Calculated properties

1. Mg and Ta co-doped wurtzite AlN (33.3% and 16.7% of cation sites, respectively), fully relaxed, single Al24Mg16Ta8N48 SQS, single domain: r2SCAN+rVV10 (remark: not checked against measurements) piezoelectric coefficient e31 -0.59 C m⁻², piezoelectric coefficient e15 -0.19 C m⁻², effective thin-film piezoelectric coefficient e31,f -3.04 C m⁻²
2. Al self-diffusion along the coincidence interface of Al(111) with N-terminated TiN(111), matched at 13:12 surface cells, rotated by 16.1°, TiN strained by -1.7% and -1.7%: RPBE (remark: the same calculation in r2SCAN missed its lab check; an idealized interface; may depend on the cell's width; the interface's composition is only metastable; the clean interface may be only metastable) Al vacancy formation energy -0.47 eV
3. cubic C in Fd-3m, interstitial Zn atom, q = -1, 1 unpaired spin, defect density 1e20 cm⁻³, RTA at 300 K without phonon-carrier scattering: HSE06 (partly with r2SCAN force constants) + T-matrix and Boltzmann transport (remark: the same calculation in r2SCAN missed its lab check on dopants that give free carriers; leaves out scattering by the defect's spin or reorientation; from a small supercell, whose images affect the defect strongly) frequency at which the cumulative κL reaches 50% of its total 4.7 THz, phonon mean free path (MFP) at which cumulative κ reaches 50% of the total 1500 nm
4. hydrogen-passivated silicon (001) 2×1 surface at −1.5% strain parallel to the surface, reaction Ge (second layer) + Si (top layer) → Ge (top layer) + Si (second layer) (direct exchange between the top two layers; the two bonded atoms swap places directly, with no adatom or vacancy to help), in-plane supercell area 2.29 nm²: HSE06-D3(BJ)//r2SCAN+rVV10 (remark: not checked against measurements) net energy change on reaction, ΔE 0.09 eV
5. clean Mo(110), reaction C4H9S* → C4H8 + SH* at a full inhibitor layer of butanethiol (bound by BuSH → C4H9S* + ½ H2; 5.9 per nm²), in-plane cell area 1.54 nm²: transition-state theory on optB88-vdW//r2SCAN+rVV10 (remark: r2SCAN+rVV10 missed its lab check on layers' densities and losses; a higher saddle may lie on the way; with estimated vibrations) Arrhenius parameter Ea for the forward rate constant at 250 °C 1.56 eV, base-10 logarithm of the forward rate constant in s⁻¹ at 250 °C -1.8, log10(k_rev/s⁻¹) at 250 °C 7.9
6. SiO2 on polar GaN surfaces, interstitial H (charge -1; 3.7 Å into the amorphous SiO2 from the interface at the N face (000-1) of GaN; nearest its centre are H at 0.0 Å, Ga at 1.5 Å and O at 2.8 Å) in a stack: PBEsol on HSE06 geometries (remark: atoms' shifts narrowly missed their lab check; one small model of the interface) initial-state Si 2p binding energy shift due to the defect, for a single atom 4.0 Å from the defect centre -0.50 eV, initial-state O 1s binding energy shift due to the defect, for a single atom 4.0 Å from the defect centre -0.31 eV, initial-state Si 2p binding energy shift due to the defect, for a single atom 4.1 Å from the defect centre -0.52 eV, initial-state O 1s binding energy shift due to the defect, for a single atom 4.1 Å from the defect centre -0.43 eV
7. the reaction SiCl2CH3* → SiClCH3* + Cl* on Si-terminated PtSi(011) (axes b < a < c): optB88-vdW//rev-vdW-DF2 (remark: not checked against measurements) reaction energy E_rxn, non-interacting separate adsorbates -0.17 eV
8. amorphous SiO2 with a surface concentration of 1.4 free –OH sites/nm², etch step (*O)2SiF2 + H2O(g) → (*O)SiF2(OH) + *OH (H2O breaking the Si-O back bond; once the site has reacted with 1 HF), Si site with initial bond lengths Si-F 1.58, 1.58 Å and Si-O 1.59, 1.60 Å, breaking the 1.60 Å bond, 1.45 nm² cell: HSE06-D3(BJ)//r2SCAN+rVV10 (remark: r2SCAN+rVV10 missed its lab check on barriers; one patch of a glass that a learned potential made; one site of one small amorphous model; the surface is metastable, as it has a lower form) Ea (from the adsorbed state) 1.05 eV, ΔE‡ measured from the separated reactants 0.70 eV, reverse barrier 0.76 eV, overall energy barrier (largest rise from any state to a later one) 1.05 eV
9. Zn and V co-doped wurtzite AlN (25% and 12.5% of cation sites, respectively), cell relaxed to zero stress, single Al30Zn12V6N48 SQS, all units switched together via the layered hexagonal phase: HSE06 on r2SCAN+rVV10 geometries (remark: not checked against measurements) energy barrier for polarization reversal 190.6 meV per formula unit
10. β-Si3N4, Pt dopant on a Si site, charge -3, spin 1/2, about C1 symmetry, nucleus: Si with 4 N at 1.70 to 1.76 Å, 2.84 Å from the atom with the most spin: DD-PBE0 on HSE06 geometries (remark: the isotropic part lacks core polarization) ²⁹Si Fermi contact term 5.72 MHz, ²⁹Si anisotropic hyperfine parameter b (with A∥ = a + 2b) -0.55 MHz
11. clean W(110), (tert-butylimido)tris(dimethylamido)tantalum adsorbed, in-plane cell area 1.13 nm²: r2SCAN+rVV10 shortest distance from the molecule's Ta to the surface's W 2.68 Å, shortest distance from the molecule's N to the surface's W 2.01 Å, maximum Ta-N bond elongation upon adsorption 15 %, sum of the Bader net atomic charges over the adsorbed molecule -0.94 e
12. a free-standing (001) film of 6 cation layers cut from brookite (Pbca) TiO2, indexed on a 9.2 × 5.4 × 5.1 Å cell, with 7 H2O taken up on each face per 50 Å² cell: one-shot HSE06 on r2SCAN+rVV10 orbitals and geometries (remark: not checked against measurements; these methods wrongly put other TiO2 phases below rutile) 0 K formation energy E_f relative to bulk rutile (P42/mnm) and H2O(g) -207.5 meV per cation, bulk transformation energy from rutile (P42/mnm) to the polymorph from which the slab was cut -42.7 meV per cation
13. dissociation of adsorbed SiH2Cl2 into adsorbed SiH2Cl and Cl on Rh(211): RPBE//rev-vdW-DF2 (remark: it probably has a faster way to split; the saddle is mainly another motion than the bond's breaking; further bonds break past the saddle) energy of the activated complex relative to the reactant in the gas phase 0.19 eV
14. the gas-phase dissociation InCl(NH3) → InCl + NH3: B2GP-PLYP-D3(BJ)//ωB97X-D3(BJ) (remark: not checked against measurements) bond dissociation energy (BDE) at 0 K 0.44 eV
15. a free-standing (001) film of 8 cation layers cut from polar orthorhombic (Pca21) ZrO2, polar axis c, in-plane lattice relaxed, with areas as cut, bare, faces named by its polarization as cut: r2SCAN on r2SCAN+rVV10 geometries (remark: not checked against measurements; the film left that phase as it relaxed, and what it became depends on the search) slab energy in excess of the bulk crystal divided by the total area of both surfaces 1.212 J m-2, relative energy with the bulk monoclinic (P21/c) phase set to zero 302.4 meV per cation, E_vac at the face with positive polarisation charge referenced to E_vac at the face with negative polarisation charge 0.00 eV
16. Mo in place of one Ru atom 0.3 Å below the Ru(10-11) surface: RPBE on rescaled rev-vdW-DF2 geometries (remark: the same calculation in rev-vdW-DF2 missed its lab check on pure metals) Mo-for-Ru substitution energy vs. solid molybdenum and ruthenium -0.06 eV, ΔE_seg (this site minus the equivalent site at 4.4 Å depth) 0.20 eV
17. Si(100)-(2×1), with one Cl on each dimer atom, reaction Cl* + Si2H6 → SiH3* + SiH3Cl, 1.18 nm² cell: optB88-vdW//r2SCAN+rVV10 (remark: not checked against measurements; the gaseous product is hardly bound there) reaction energy to the adsorbed products, relative to the separated reactants -0.25 eV
18. process H2O + Sn(OH)3(NHSn(OH)3) → Sn(OH)3(NH2) + Sn(OH)4 in the aqueous phase, 1 M in pure H2O, no dissociation, no explicit solvent waters: ωB97M-V/SMD//B3LYP-D4 (remark: checked against only a few measurements) Gibbs free energy of reaction at 25 °C -19.1 kJ/mol, electronic reaction energy 6.9 kJ/mol
19. diamond-cubic Ge, Sn-H pair (Sn(Ge)–H(i)), total magnetic moment 0 μB for q = +1 and 1 μB for q = 0, metastable configuration at q = +1: DD-r2SCAN + one-dimensional multiphonon theory with HSE06 coupling (remark: one charge is never the lowest (negative U); the pair isn't bound at some charges; one charge would lose its carrier to a band; the carrier changes its orbital on the way; such values missed their lab check badly, and real capture can be far faster) hole trapping cross-section at 300 K, direct multiphonon mechanism, trap charge 0 before capture 2.2e-16 cm²
20. the gas-phase reaction Al(CH3CH(CH2)CH3)F2 → AlHF2 + CH3C(CH2)CH3: rev-vdW-DF2//PBE0-D3(BJ) (remark: not checked against measurements) ΔH_rxn at 298 K 99.8 kJ/mol
21. adsorbed MoO(OH)Br2 + adsorbed H → adsorbed MoOBr2 + adsorbed H2O on Si-terminated tetragonal MoSi2(112): optB88-vdW//rev-vdW-DF2 (remark: the same calculation in rev-vdW-DF2 missed its lab check; the surface itself rearranges; only an estimate, as no saddle converged; further bonds break past the saddle) reaction barrier referenced to the separately adsorbed reactants 1.01 eV
22. isolated neutral Li–Rh diatomic system, most stable electronic state found, E = 0 for the dissociated atoms: scalar-relativistic MP2 (remark: not checked against measurements) potential energy of interaction with the atoms 0.8 Å apart 58.57 eV, potential energy of interaction with the atoms 0.9 Å apart 34.81 eV, potential energy of interaction with the atoms 1 Å apart 20.31 eV, potential energy of interaction with the atoms 1.1 Å apart 11.54 eV, potential energy of interaction with the atoms 1.2 Å apart 6.271 eV, potential energy of interaction with the atoms 1.3 Å apart 3.106 eV
23. A-type La2O3, Ru dopant on a La site, μi = μi(pure element) for every species: HSE06 (remark: an unsure finite-size correction; a hybrid suits this metal reservoir poorly; not checked against measurements) defect formation energy of the +5 charge state for EF at the valence band edge 1.03 eV
24. In-Ga-Zn oxide (amorphous, 2:1:1 metal atomic ratio), In atom (bonded to 5 O; 3.64 Å from the defect) at interstitial H (charge +1; as a hydroxyl; nearest metals Zn at 2.5 Å, Ga at 2.5 Å, In at 2.6 Å, Ga at 2.7 Å and In at 2.8 Å): r2SCAN (remark: such values missed their lab check, which had only other elements; a learned potential made the glass) C_Q (e²qQ/h) of ¹¹⁵In -185 MHz, asymmetry ηQ of the quadrupole coupling tensor 0.47